Simulation summary

Li2MnSiO4 (Pc, #7) / r²SCAN+U / total magnetic moment per atom 0.0 μ_B/atom
Ca2MgSn3Te6 (C2/m, #12) / r²SCAN+rVV10 / distance between the nearest magnesium and tellurium atoms 2.98 Å / distance between the nearest tin and tellurium atoms 3.09 Å / distance between the nearest calcium and tellurium atoms 3.15 Å
TaOIBrCl (C2/m, #12) / r²SCAN+rVV10 / distance between the nearest tantalum and oxygen atoms 1.92 Å / distance between the nearest tantalum and chlorine atoms 2.28 Å / distance between the nearest tantalum and iodine atoms 2.65 Å / distance between the nearest tantalum and bromine atoms 2.70 Å
ScSbO3 (R3m) / HSE06 / calculated smallest valence-to-conduction band separation at the same k-point 4.75 eV / calculated band-gap energy (incl. SOC) 4.66 eV / calculated min. direct gap (incl. SOC) 4.73 eV
CaY4Si3O13 (P6_3, #173) / r2SCAN / Bader partial charge averaged over Ca sites 1.63 e / Bader partial charge averaged over Y sites 2.30 e / Bader partial charge averaged over Si sites 3.30 e / Bader partial charge averaged over O sites -1.59 e
SrSn3Br8 (R-3m) / r²SCAN+rVV10 / Vzz at the Sr nucleus 2.42 ×10²¹ V/m² / EFG asymmetry parameter η at the Sr site 0.00 / magnitude of the Sr quadrupole coupling constant 17.8 MHz / highest nuclear quadrupole resonance frequency of strontium 2.97 MHz / Vzz at the Sn nucleus 2.75 ×10²¹ V/m² / EFG asymmetry parameter η at the Sn site 0.11
LaPd2Ag (R-3m, #166) / r2SCAN / 4d orbital population per Ag atom (occupied states) 9.8 / normalized first moment of the occupied Ag 4d projected density of states about EF -4.74 eV
MgMnVF6 (P4_2nm, #102) / r²SCAN+U / Vzz at the Mg nucleus 0.64 ×10²¹ V/m² / EFG asymmetry parameter η at the Mg site 0.39 / magnitude of the Mg quadrupole coupling constant 3.09 MHz / highest nuclear quadrupole resonance frequency of magnesium 0.901 MHz / Vzz at the Mn nucleus 2.48 ×10²¹ V/m² / EFG asymmetry parameter η at the Mn site 0.08